According to GW (G0W0 from PBE), Y3Sc2InN6 (space group P2/m) has a calculated largest gap near EF of 1.153 eV and a calculated energy gap between occupied and unoccupied states of 1.153 eV.
According to GGA-PBEsol, a lead atom occupying a tin lattice site in Sr4SnO6 (space group R-3c) (1 in 4) has a calculated largest gap near EF of 2.615 eV and a calculated energy gap between occupied and unoccupied states of 2.615 eV.